Simulation summary

monoclinic CeVO3 (cerium(III) vanadium(III) oxide) in P21/c by r2SCAN+U => averaged Ce self-IFC 175 N/m, averaged V self-IFC 319 N/m, averaged O self-IFC 171 N/m
tetragonal EuBi2O4Cl in P4/mmm by DFT (r2SCAN) => averaged Eu self-IFC 208 N/m, averaged Bi self-IFC 206 N/m, averaged O self-IFC 149 N/m, averaged Cl self-IFC 29 N/m